ZnSnN2 in Pmc2_1 | HSE06 | magnetic moment 0.0 μ_B/atom
chalcopyrite CaGeN2 | r²SCAN+rVV10 | magnetic moment 0.0 μ_B/atom
MgAuGa in P-62m | r²SCAN | magnetic moment 0.0 μ_B/atom
Na3UF7 in P41 | r²SCAN+U (remark: the magnetic order is undecided) | magnetic moment 0.2 μ_B/atom
PbBiO2I in P4/mmm | HSE06 | magnetic moment 0.0 μ_B/atom
Mg3NbB6 in R3m | r²SCAN | magnetic moment 0.0 μ_B/atom
HoLuSc2O6 in Amm2 | optB86b-vdW (remark: 4f moments left out) | magnetic moment 0.0 μ_B/atom
CsKNaP in P-6m2 | LAK | magnetic moment 0.0 μ_B/atom
PaOs2Si2 in I4/mmm | r²SCAN (remark: the magnetic order is undecided) | magnetic moment 0.0 μ_B/atom
GeAsSe in P222_1 | r²SCAN+D4 | magnetic moment 0.0 μ_B/atom
B3O4F in Fdd2 | r²SCAN | magnetic moment 0.0 μ_B/atom
Na3Cu2SiP3 in C2/m | r²SCAN+rVV10 | magnetic moment 0.0 μ_B/atom